Calculated properties

Calculations on Ruddlesden-Popper Sr3Ti2O7 with 4 Ba for Sr in 2 formula units (lowest arrangement found, stress-free, space group Fmm2) with r2SCAN+rVV10 (remark: not checked against measurements) yield an effective coordination number of Sr of 11.9, a largest displacement of Sr from its ideal site of 0.07 Å, a mean bond length of Ti of 1.965 Å, a shortest bond of Ti of 1.920 Å, an effective coordination number of Ti of 5.9 and a largest displacement of Ti from its ideal site of 0.10 Å.
With LAK on r2SCAN geometries, we obtain for an O atom (bonded to 1 Ga and 2 Zn; 3.68 Å from the defect) at an O vacancy (charge +2; the missing O was bonded to 1 Ga and 2 Zn; nearest metals Ga at 1.8 Å, Zn at 2.1 Å, Zn at 2.2 Å, Ga at 3.2 Å and Zn at 3.5 Å) in amorphous oxide of Ga and Zn in the atomic ratio 1:1 (remark: such values missed their lab check; a learned potential made the glass) a quadrupole coupling C_Q of ¹⁷O of 3.98 MHz.
With RPBE//rev-vdW-DF2, we obtain for the reaction Rh(C2H4)2(Cp)* + O* → Rh(cyclo[CCHCHCHCH])(C2H4)2* + OH* on Rh(111) precovered with 10.2 O per nm² (1.57 nm² cell) (remark: includes a transfer of charge that depends on the cell, and is probably overstated) an activation barrier from the separately adsorbed reactants of 1.20 eV.
Calculations on interstitial H (charge 0; as H on metal; nearest metals Zn at 1.9 Å, Ga at 2.7 Å, Ga at 3.0 Å, Ga at 3.2 Å and Zn at 3.4 Å) in amorphous indium gallium zinc oxide with an atomic ratio of In:Ga:Zn = 1:2:1 with LAK on r2SCAN geometries (remark: not checked against measurements; a learned potential made the glass; the structure isn't a minimum in HSE06; this form is never the stable one in HSE06) yield a standard deviation of the whole ESR pattern from In, Ga and H hyperfine splittings of 20.8 mT, a standard deviation of the whole ESR pattern from In, Ga and H hyperfine splittings (without the nucleus that adds most) of 2.3 mT and a participation ratio of the spin (as a share of a cell of about 170 atoms) of 0.019.